Computed values

HSE06 run on Ca12PdV7O32 (space group P1) finished: theoretical min. direct gap = 1.81 eV
r²SCAN run on Zr4NiZn (space group I422, tetragonal), (321) surface, nonmagnetic calculation finished: surface formation energy = 1.84 J/m2
HSE06 run on Bi4CdSe7 (space group P-3m1, trigonal) finished: theoretical min. direct gap = 0.86 eV
r2SCAN+rVV10 run on Zr3Zn3O (space group Fd-3m, cubic) finished: V/N = 15.6 Å3/atom
r2SCAN+rVV10 run on La3Pd2Cu9 (space group Immm, orthorhombic) finished: specific surface energy of the easiest face in its most favourable termination = 1.09 J/m2, electron work function for the energetically most favorable surface orientation and termination = 2.54 eV
G0W0 with spin-orbit coupling run on RbV3O8 (space group P2_1/m, monoclinic) finished: theoretical energy gap = 3.65 eV
r²SCAN run on Hf7MoO16 (space group P1, triclinic), (110) surface finished: surface formation energy = 1.43 J/m2
evGW0 from r2SCAN run on Zn4Ti5GeO16 (space group Cm) finished: Eg^dir (evGW₀) = 4.74 eV